DFT results

DFT (PBEsol) predicts that neutral V_Ge in a sheet of GeSb2Te4 (28-atom cell) (remark: doubtful) has a work function of 5.27 eV. HSE12 predicts that a (111) film of TaH2 (about 10 Å thick, with Cl for the outermost H) has a work function of 3.55 eV. HSE06 hybrid DFT predicts that the (110) surface of CuAu2Te4 in C2/m (7.9 Å film) has a work function of 5.08 eV. HSE06 hybrid DFT predicts that the Mg4ScZn5(101) surface in P4/mmm, no. 123 (12.8 Å film) has a work function of 3.83 eV.